Calculations on the cadmium-phosphorus pair (Cd<sub>In</sub>–P<sub>In</sub>) in zinc-blende indium phosphide in F-43m (in the q = +1 charge state) with r²SCAN yield a q<sub>Bader</sub>(P) for one atom 1.3 Å from the defect center of -0.52 e, a q<sub>Bader</sub>(P) for one atom 2.1 Å from the defect center of 0.07 e, an average partial charge from Bader analysis of 2 phosphorus atoms 3.0 Å away from the defect center of -0.55 e, an average partial charge from Bader analysis of 2 phosphorus atoms 3.3 Å away from the defect center of -0.81 e, an average partial charge from Bader analysis of 2 indium atoms 3.5 Å away from the defect center of 0.82 e and an average partial charge from Bader analysis of 2 indium atoms 3.6 Å away from the defect center of 0.82 e. Calculations on one Cl atom captured by the Ni monovacancy in Ni<sub>2</sub>Al<sub>3</sub> in P-3m1 (chlorine absorbed from gaseous Cl<sub>2</sub> at a site bordered by 4 Al, counting the cost of creating the vacancy by moving one Ni to its elemental phase) with PBEsol on rescaled r2SCAN geometries (remark: not checked against measurements) yield a solution energy without ZPE correction of 2.41 eV and a solution energy E<sub>sol</sub> with r²SCAN ZPE of 2.44 eV. With r²SCAN, we obtain for the titanium-hydrogen pair (Ti<sub>Si</sub>–H<sub>i</sub>) in beta-silicon nitride (energetically preferred configuration in each charge state) (remark: the supercell may bias an open shell's anisotropy; not checked against measurements) a biaxial strain coefficient of the formation energy, (001) plane, tensile strain positive, charge state q = 0 of -199 meV/%, a lowest slope of formation energy vs. tensile strain among defect orientations, uniaxial stress along [100], charge 0 of -128 meV/% and a strain derivative of the defect formation energy for uniaxial stress along [100] (tensile strain positive), charge state 0, maximum over defect orientations of 15 meV/%. With r²SCAN, we obtain for N diffusion along the Σ3 (112)[1-10] symmetric tilt grain boundary in fcc Rh (remark: this method missed its lab check) a segregation energy relative to the most stable site in bulk Rh (negative = favourable) of -0.78 eV. Calculations on a Zn atom (neighbours O at 1.89, 1.96, 2.00 and 2.08 Å; nearest metal Ga at 2.83 Å) in amorphous Ga-Zn oxide (Ga:Zn = 5:1) (defect-free, quenched sample 8) with r²SCAN (remark: not checked against measurements; a learned potential made the glass) yield a Zn 1s binding energy shift without final-state effects, relative to the Zn average in the defect-free film of 0.40 eV. With PBEsol on r2SCAN geometries, we obtain for silicon-site yttrium (Y<sub>Si</sub>) in palladium silicide in P-62m (most favorable crystallographically distinct site, rich conditions limited only by the pure elements or spontaneous vacancies, no other intermetallics or compounds included) (remark: not checked against measurements) a heat of solution of bulk yttrium at the Pd-rich limit of -1.68 eV and a heat of solution of bulk yttrium at the Si-rich limit of 0.61 eV. Calculations on an N vacancy with 2 H atoms added near the interface between Al<sub>2</sub>O<sub>3</sub> and Al<sub>0.25</sub>Ga<sub>0.75</sub>N(0001) (1.5 Å into the Al<sub>0.25</sub>Ga<sub>0.75</sub>N from its (0001) gallium-face interface with Al<sub>2</sub>O<sub>3</sub> (interface 1)) with r²SCAN (remark: one site in one model; its depth differs with its charge; this method missed its lab check) yield a r(Ga-H) at charge +3 of 1.806 Å, a harmonic Ga–H stretching wavenumber in charge state +3 of 1047 cm^-1, a harmonic ν̃(Ga–D) for defect charge +3 of 746 cm^-1 and an anharmonic Ga–D stretching-mode wavenumber (q = +3) of 729 cm^-1. Calculations on an O atom (in C4FeO4; bonded to C; O-C 1.14 Å; one of 2 alike) of the adsorbed product of the step Fe(CO)5 → Fe(CO)4* + CO on α-cristobalite SiO<sub>2</sub>(101) with 4.9 Q³ silanols/nm² (areal coverage of 0.61 per square nanometer) with PBEsol ΔSCF on r2SCAN+rVV10 geometries (remark: its lab check passed, but had no case like this; the product may have lower forms; less sure, as electrons probably drifted into a level that the hole pulls down) yield an O 1s core-level binding energy (CLBE, from the surface's pre-adsorption vacuum level, aligned to one measured peak) of 539.14 eV and an O 1s core-level shift with respect to the substrate line of 1.20 eV. Calculations on an O atom (bonded to 2 In, 1 Ga and 1 Zn; 3.08 Å from the defect) at interstitial H (charge -1; as a hydroxyl; nearest metals In at 2.3 Å, Zn at 2.3 Å, Zn at 2.6 Å, In at 2.7 Å and In at 2.8 Å) in In-Ga-Zn oxide (amorphous, 3:1:1 metal atomic ratio) with HSE06 on r2SCAN geometries (remark: such values missed their lab check; a learned potential made the glass; it may ionize in a larger cell; metals trap two of the electrons, and in HSE06 such forms are almost never as stable as charge +1) yield a ¹⁷O QCC (C_Q) of -2.54 MHz. Calculations on atomic O adsorbed on Ir(111) precovered with 1.2 (Cp) per nm² (1.61 nm² cell) with rev-vdW-DF2 yield a minimum adsorbate–surface O–Ir distance of 2.05 Å. With ωB97M-V//r2SCAN+rVV10, we obtain for O<sub>2</sub> on alpha-Al<sub>2</sub>O<sub>3</sub>(1-102) bearing 4.1 singly coordinated OH and 4.1 bridging OH per nm² (intact molecule, surface coverage 0.82 nm^-2) (remark: not checked against measurements) an E<sub>ad</sub> (negative values indicate attraction to the surface) of -0.21 eV. Calculations on the rhenium-hydrogen pair (Re<sub>W</sub>–H<sub>i</sub>) in 2H-tungsten diselenide in P6<sub>3</sub>/mmc (2H polytype, at the measured lattice, charge +1, C2v symmetry, local vibrational mode: the 3rd highest of 3) with GGA-PBEsol yield a harmonic frequency calculated in the 72-atom host supercell with one k-point of 788 cm^-1. Calculations on an S atom (bonded to 2 O, and to O of the surface) of intact adsorbed SO2 on am-HfO<sub>2</sub> with a surface OH concentration of 6.7 per nm² (areal coverage of 0.84 per square nanometer) with PBEsol ΔSCF on r2SCAN+rVV10 geometries (remark: not checked against measurements; one small patch, and a learned potential made the glass) yield an E<sub>B</sub>(S 2p3/2) − E<sub>B</sub>(S 2p3/2 of S bonded to 2 O in gas-phase SO<sub>2</sub>) of -3.57 eV. Calculations on the band of the Ru-C stretch of CH bonded to two C and Ru (one mode per cell) at the reacting site after the step RuCp2 → C10H9Ru* + H* (RuCp2 dissociates at a C-H bond of a ring) on clean Ru(0001) (A<sub>cell</sub> = 1.0 nm²) with r2SCAN+rVV10 (remark: the product may have lower forms) yield an average bond length for the stretching mode of 2.187 Å, an axial component of the bond's Cartesian interatomic force constant of 5.9 eV/Å² and a relative contribution of the named vibration to the band of 80 %. Calculations on an O atom (bonded to 3 In; 3.20 Å from the defect) at interstitial H (charge +1; as a hydroxyl; nearest metals In at 2.6 Å, In at 2.6 Å, In at 2.7 Å, In at 2.7 Å and In at 2.8 Å) in In-Ga-Zn oxide (amorphous, 5:1:3 metal atomic ratio) with LAK on r2SCAN geometries (remark: such values missed their lab check; a learned potential made the glass) yield a ¹⁷O QCC (C_Q) of 4.86 MHz. Calculations on Hf<sub>0.5</sub>Zr<sub>0.5</sub>O<sub>2</sub>, tetragonal, S.G. P42/nmc, cation sites 9.38% Y and 9.38% V (unstressed, disorder represented by a single Hf<sub>13</sub>Zr<sub>13</sub>Y<sub>3</sub>V<sub>3</sub>O<sub>64</sub> quasirandom cell) with r²SCAN (remark: not checked against measurements) yield an ε<sub>∞</sub> (mean) of 4.98.